DFT results

compound, symmetry, case, functional, remark, result
the gas-phase dissociation Ru(PF3)2 → Ru(PF3) + PF3, -, -, PBE0-D3(BJ)//ωB97X-D3(BJ), not checked against measurements; a ground state's spin is unsure, BDE(0 K) 1.73 eV
clean Si(001)-(2×1) with its surface layer replaced by Ge, -, "neutral As atom on Si's site, 2.36 nm² surface cell", HSE06-D3(BJ)//r2SCAN+rVV10, r2SCAN+rVV10 missed its lab check; its electronic state is in doubt; may include the trapping of the dopant's carrier, "segregation energy to the 2nd atomic layer from the 9th (negative = energetically favored) -0.52 eV; segregation energy from layer 9 to layer 3 (between dimer rows), negative if favorable -0.14 eV; ΔE(9→3) under a dimer row, negative when favorable -0.31 eV; energy change on moving the atom from the ninth to the fourth layer, between dimer rows -0.17 eV; layer-9-to-layer-4 segregation energy, beneath-dimer-row position, negative values favour segregation -0.37 eV; energy of the atom in the sixth layer relative to the ninth layer -0.13 eV"
"slab of Si(100)-(2×1) with one NH2 and one H bonded to every dimer, NH2 lining one side of the row and H the other", -, "etch step (*Si)2(*SiH)Si(NH2) + H2O(g) + H2O(g) → (*Si)2(*SiH)Si(OH) + H2O(g) + NH3(g) (H2O replacing NH2, with a second H2O as the proton's relay), 1.18 nm² surface cell", HSE06-D3(BJ)//r2SCAN+rVV10, not checked against measurements, co-adsorption energy of the two reactant molecules (negative if bound) -1.09 eV; reaction energy from separated reactants to separated products -0.37 eV; ΔE (separated reactants → adsorbed products) -1.02 eV; energy required to desorb both gaseous products 0.64 eV
Heusler LuCu2In, Fm-3m, -, GGA-PBEsol, not checked against measurements, electron-phonon mass enhancement parameter λ 0.324; transport electron-phonon coupling constant λtr 0.347; logarithmically averaged phonon energy ħω_log 10.9 meV
gaseous RuMe2, -, name: dimethylruthenium, ωB97M-V//ωB97X-D3(BJ), not checked against measurements; a ground state's spin is unsure, EA_adiab 1.04 eV; anion VDE 1.74 eV
the gas-phase dissociation Sb(NH2)⁺ → Sb + NH2⁺, -, -, ωB97M-V//ωB97X-D3(BJ), not checked against measurements, fragmentation energy at 0 K 6.18 eV
amorphous Ga-Zn-O with Ga:Zn = 5:1, -, "O atom (bonded to 3 Ga at 1.86 to 1.93 Å) (the 2nd highest in coupling of 3 such), no defects, quench #1", r2SCAN with semicore states, such values missed their lab check; a learned potential made the glass, C_Q(¹⁷O) 6.19 MHz
F on O's site in amorphous In-Ga oxide (In:Ga = 1:5), -, "at an O site originally bonded to Ga at 1.84 Å, Ga at 1.84 Å, Ga at 1.92 Å", HSE06, a learned potential made the glass; not checked against measurements; one site in one model, transition level ε(+1/-1) measured down from the CBM -0.20 eV
shorted FeCAP made of (111)-oriented Pca21 Hf0.5Zr0.5O2 and Ru(0001) electrodes, -, "6 cation planes thick, ordered alloy, hcp Ru strained to fit the film, abrupt single-domain model, polarization counted from cubic fluorite, with Ta in place of all the outermost cations and 1/2 O added for each outermost cation at its top interface, polarized away from the top interface", PBEsol on r2SCAN+rVV10 geometries, not checked against measurements, "ΔΦBn (top interface, vs. stoichiometric interface) -0.54 eV"
gas-phase reaction Li(acnac) → Li + acnac, -, acnac: 4-methylamino-3-penten-2-onato, PBE0-D3(BJ), not checked against measurements, BDE at 298 K 419.0 kJ/mol; entropy change of the reaction at 298 K and 1 bar 141 J/(mol K)
gas-phase ion-pair formation e⁻ + CH2(SiMe3)2 → (CH3)3SiCHSi(CH3)3⁺ (rearranged) + H⁻ + e⁻, -, parent molecule: bis(trimethylsilyl)methane, CCSD(T)//ωB97X-D3(BJ), not checked against measurements, minimum energy thermochemically required for the reaction at 0 K 9.63 eV
[Sn(OH)6]²⁻ + H3PO4 ⇌ [Sn(HPO4)(OH)4(H2O)]²⁻ + H2O in water, -, "ligand, in any protonation state: phosphate", r2SCAN-D4/SMD//B3LYP-D4 with 12 explicit outer waters, "not checked against measurements, and ωB97M-V/SMD's mean absolute error on binding constants is 1.8 log units", logarithm of the equilibrium constant (log_10 K) at 25 °C 8.6
interstitial F in amorphous In-Ga-Zn oxide (In:Ga:Zn = 4:2:3), -, "at a site where it rests at charge -1 as a fluoride ion, with F bonded to In at 2.25 Å, In at 2.28 Å, Zn at 2.29 Å, Fermi level at the conduction band minimum, against ½F2", DD-PBE0, a learned potential made the glass; not checked against measurements; one site in one model, E_f (q = -1) -3.42 eV
α-Al2O3, -, "Ir-on-Al substitution (IrAl), net magnetization 1 μB (q = +1), 0 μB (q = 0)", r²SCAN, this method missed its lab check, transition level ε(+1/0) measured from the VBM 1.77 eV; transition level ε(+1/0) measured down from the CBM 5.38 eV
gas-phase ligand exchange Ir(acac)(cod) + SiH2Cl2 → Ir(cod)Cl + SiH2ClOC(CH3)(CHC(CH3)(O)), -, "acac: acetylacetonate, cod: 1,5-cyclooctadiene", transition-state theory with Eckart tunneling on r2SCAN-D4//ωB97X-D3(BJ), not checked against measurements, "log10 k at 100 °C (high-pressure limit, k in cm³ molecule⁻¹ s⁻¹) -25.1; log10 k at 200 °C (high-pressure limit, k in cm³ molecule⁻¹ s⁻¹) -23.2; log10 k at 300 °C (high-pressure limit, k in cm³ molecule⁻¹ s⁻¹) -21.9; log10 k at 400 °C (high-pressure limit, k in cm³ molecule⁻¹ s⁻¹) -20.9"
"hydroxylated monoclinic ZrO2(-111), with 4.5 bridging OH per nm²", -, "inhibitor layer of ethanol (bound by EtOH + OH* → C2H5O* + H2O), 1.33 nm² cell", HSE06-D3(BJ)//r2SCAN+rVV10, r2SCAN+rVV10 missed its lab check on layers' densities and losses, reaction energy per newly adsorbed molecule as the surface density rises from 0 to 0.8 molecules/nm² -0.24 eV; reaction energy per newly adsorbed molecule as the surface density rises from 0.8 to 1.5 molecules/nm² -0.26 eV; reaction energy per newly adsorbed molecule as the surface density rises from 1.5 to 2.3 molecules/nm² -0.27 eV; reaction energy per newly adsorbed molecule as the surface density rises from 2.3 to 3 molecules/nm² -0.27 eV; reaction energy per newly adsorbed molecule as the surface density rises from 3 to 3.8 molecules/nm² -0.25 eV; reaction energy per newly adsorbed molecule as the surface density rises from 3.8 to 4.5 molecules/nm² -0.20 eV
Cu, "Fm-3m, No. 225", "vacancy-assisted Al migration, Cu-site substitutional–vacancy pair, vacancy also on the Cu site", RPBE on r2SCAN geometries, the same calculation in r2SCAN missed its lab check on differences between solutes, Q with thermal equilibrium vacancies 1.57 eV; activation energy of diffusion at a fixed vacancy concentration 0.60 eV
the gas-phase reaction BiBr2 → BiBr + Br, -, -, CCSD(T)//PBE0-D3(BJ), not checked against measurements; spin-orbit coupling is treated only roughly, BDE at 298 K 204.1 kJ/mol
nickel cluster (n = 4) on a bare AlN(10-10) substrate, -, no reaction with the surface, GGA-PBEsol, the same calculation in r2SCAN+rVV10 missed its lab check; the flat form isn't level, energy of the heaped or upright form less the flat-lying form -0.05 eV
Si32P4O74 model of phosphosilicate glass with one phosphorus atom per eight silicon atoms, -, "reaction Si-O + NH3 → Si-NH2 + H-O of one molecule with one Si-O bond, for one representative 1.61 Å Si–O bond, attacked Si coordinated by 4 O, leaving O by 2 Si, Si–O–Si angle 156°", r2SCAN+rVV10, the glass is a bond-switching model, "computed supercell bandgap at the Γ point prior to insertion of the molecule 5.85 eV; computed band gap Eg of the simulation cell (Γ point, pre-reactive complex) 4.62 eV"
gas-phase dissociative electron attachment e⁻ + 4-MeOC6H4NH2 → C6H6NO (SMILES Nc1ccc([O])cc1) + CH3⁻, -, parent molecule: 4-methoxyaniline, PBE0-D3(BJ)//ωB97X-D3(BJ), not checked against measurements, minimum energy thermochemically required for the reaction at 0 K 2.37 eV
"a-InGaZnO4 (low density, 5.53 g/cc)", -, "O atom (of a hydroxyl; neighbours Zn at 1.94 Å (which has 4 O), Zn at 2.12 Å (4 O), In at 2.32 Å (5 O); H at 0.995 Å; 0.99 Å from the defect) at interstitial H (charge -1; as a hydroxyl; nearest metals Zn at 2.3 Å, Zn at 2.4 Å, Ga at 3.0 Å, In at 3.0 Å and Zn at 3.0 Å)", r2SCAN ΔSCF, "a learned potential made the glass; metals trap two of the electrons, and in HSE06 such forms are almost never as stable as charge +1; includes a lasting rearrangement of the glass; without the cell's charged background, about 0.2 eV higher per unit of positive charge", O 1s BE shift vs. mean O BE of the defect-free film 0.58 eV
B1-phase AlN with Y occupying 4.17% of cation sites, -, "no applied stress, one SQS realization with cell contents Al46Y2N48", r2SCAN+rVV10, -, effective coordination number around Al 5.9; mean Al bond length 2.031 Å; effective coordination number around Y 6.0; mean Y bond length 2.201 Å; effective coordination number around N 5.9; mean N bond length 2.035 Å
"hydrogen-covered Si(001)-(2×1) surface, apart from the reaction site, with one arsenic atom in the nearest equivalent top-layer site that has no bond to the reaction site", -, "reaction Cl* + H* → HCl(g) (recombinative desorption) at the two atoms of one dimer (Si-Cl and Si-H), As not H-terminated, 2.36 nm² slab cell", HSE06-D3(BJ)//r2SCAN+rVV10, r2SCAN+rVV10 missed its lab check on barriers; the saddle may be that of another motion, "activation energy Ea 2.71 eV; reverse barrier from the adsorbed products 0.05 eV; energetic span δE, max(Ej − Ei) with state j after state i, desorption included 3.00 eV"